First-principles data

Calculations on Sr2SeBr2F (space group Ibam) with r2SCAN+rVV10 yield a principal EFG component V_zz at the Br site of -3.75 ×10²¹ V/m², an asymmetry parameter of the electric field gradient at Br of 0.71, a Br quadrupolar coupling magnitude of 28.0 MHz, a highest Br NQR frequency of 15.1 MHz, a principal EFG component V_zz at the F site of -1.36 ×10²¹ V/m² and an asymmetry parameter of the electric field gradient at F of 0.81. With DFT-r2SCAN, we obtain for NaIrF6 (space group C2/m) a principal EFG component V_zz at the Na site of -0.31 ×10²¹ V/m², an asymmetry parameter of the electric field gradient at Na of 0.70, a Na quadrupolar coupling magnitude of 0.790 MHz and a highest Na NQR frequency of 0.426 MHz. With r2SCAN+rVV10, we obtain for KAuCl4 (space group P21/c) a principal EFG component V_zz at the K site of -0.79 ×10²¹ V/m², an asymmetry parameter of the electric field gradient at K of 0.31 and a K quadrupolar coupling magnitude of 1.14 MHz. Calculations on La3YSb2 (space group Ibam) with r2SCAN+rVV10 yield a principal EFG component V_zz at the Y site of -3.30 ×10²¹ V/m², an asymmetry parameter of the electric field gradient at Y of 0.57, a principal EFG component V_zz at the Sb site of 3.77 ×10²¹ V/m², an asymmetry parameter of the electric field gradient at Sb of 0.13, a Sb quadrupolar coupling magnitude of 49.5 MHz and a highest Sb NQR frequency of 14.8 MHz. With DFT-r2SCAN, we obtain for Ni2GeP (space group Pnma) a principal EFG component V_zz at the Ge site of 10.6 ×10²¹ V/m², an asymmetry parameter of the electric field gradient at Ge of 0.68, a Ge quadrupolar coupling magnitude of 50.0 MHz, a highest Ge NQR frequency of 8.02 MHz, a principal EFG component V_zz at the P site of 2.85 ×10²¹ V/m² and an asymmetry parameter of the electric field gradient at P of 0.52. With r2SCAN+rVV10, we obtain for C7H9AgF4O4S2 (space group P-1) a principal EFG component V_zz at the Ag site of -15.7 ×10²¹ V/m² and an asymmetry parameter of the electric field gradient at Ag of 0.69. Calculations on KVCl5 (space group Imm2) with r2SCAN+U+rVV10 yield a principal EFG component V_zz at the K site of -1.15 ×10²¹ V/m², an asymmetry parameter of the electric field gradient at K of 0.56, a K quadrupolar coupling magnitude of 1.68 MHz, a highest K NQR frequency of 0.884 MHz, a principal EFG component V_zz at the V site of 8.12 ×10²¹ V/m² and an asymmetry parameter of the electric field gradient at V of 0.76. Calculations on Sr2Pd3AgAl4 (space group P-4m2) with DFT-r2SCAN yield a principal EFG component V_zz at the Sr site of 1.69 ×10²¹ V/m², an asymmetry parameter of the electric field gradient at Sr of 0.14, a Sr quadrupolar coupling magnitude of 12.5 MHz, a highest Sr NQR frequency of 2.07 MHz, a principal EFG component V_zz at the Ag site of 8.92 ×10²¹ V/m² and an asymmetry parameter of the electric field gradient at Ag of 0.00. Calculations on Zr6VZn5 (space group Cmmm) with DFT-r2SCAN yield a principal EFG component V_zz at the V site of 0.68 ×10²¹ V/m², an asymmetry parameter of the electric field gradient at V of 0.05, a V quadrupolar coupling magnitude of 0.852 MHz and a highest V NQR frequency of 0.183 MHz. With DFT-r2SCAN, we obtain for Ba2Au6Ge (space group P-3m1) a principal EFG component V_zz at the Ba site of -3.86 ×10²¹ V/m², an asymmetry parameter of the electric field gradient at Ba of 0.00, a Ba quadrupolar coupling magnitude of 22.0 MHz, a highest Ba NQR frequency of 11.0 MHz, a principal EFG component V_zz at the Ge site of 3.35 ×10²¹ V/m² and an asymmetry parameter of the electric field gradient at Ge of 0.00. With r2SCAN+rVV10, we obtain for SiCl4 (space group P21/c) a principal EFG component V_zz at the Si site of 0.062 ×10²¹ V/m² and an asymmetry parameter of the electric field gradient at Si of 0.92. With r2SCAN+rVV10, we obtain for C10H21NO3 (space group P21) a principal EFG component V_zz at the N site of 4.04 ×10²¹ V/m², an asymmetry parameter of the electric field gradient at N of 0.07, a N quadrupolar coupling magnitude of 2.00 MHz and a highest N NQR frequency of 1.53 MHz. With DFT-r2SCAN, we obtain for SrCu6As4 (space group I4/mmm) a principal EFG component V_zz at the Sr site of 0.37 ×10²¹ V/m², an asymmetry parameter of the electric field gradient at Sr of 0.00, a Sr quadrupolar coupling magnitude of 2.73 MHz and a highest Sr NQR frequency of 0.454 MHz. Calculations on Eu2Co2O2SeS (space group P3m1) with DFT-r2SCAN yield a principal EFG component V_zz at the Se site of -0.59 ×10²¹ V/m², an asymmetry parameter of the electric field gradient at Se of 0.00, a principal EFG component V_zz at the S site of -2.71 ×10²¹ V/m², an asymmetry parameter of the electric field gradient at S of 0.00, a S quadrupolar coupling magnitude of 4.55 MHz and a highest S NQR frequency of 2.27 MHz. Calculations on BaAgN (space group C2/m) with r2SCAN+rVV10 yield a principal EFG component V_zz at the N site of 1.14 ×10²¹ V/m², an asymmetry parameter of the electric field gradient at N of 0.58, a N quadrupolar coupling magnitude of 0.562 MHz and a highest N NQR frequency of 0.504 MHz. Calculations on Y2CmN3 (space group P-3m1) with DFT-r2SCAN yield a principal EFG component V_zz at the Y site of 0.47 ×10²¹ V/m² and an asymmetry parameter of the electric field gradient at Y of 0.00.